Simulation summary

* LiMgAlH6 [P321]: r2SCAN ΔE_f -0.25 eV atom⁻¹ [expt.: formation enthalpy = -186.4 kJ/mol]
* chalcopyrite copper indium diselenide [I-42d]: HSE06 ΔE_f -0.60 eV atom⁻¹ [expt.: formation enthalpy = -200 kJ/mol, or -0.52 eV/atom]
* Na5VO4(SO4) [Pc]: r2SCAN ΔE_f -2.15 eV atom⁻¹
* TlGdCuI5 [C2/c]: r2SCAN ΔE_f -1.01 eV atom⁻¹
* BaCa2FeTe4Br [I4/mcm]: PBE ΔE_f -1.18 eV atom⁻¹
* NaScCoH5 [P4/nmm]: r2SCAN ΔE_f -0.44 eV atom⁻¹
* Ba2CaWO6 [I4/m]: r2SCAN ΔE_f -3.07 eV atom⁻¹
* β-Fe2O(PO4) [I41/amd]: HSE06 ΔE_f -2.05 eV atom⁻¹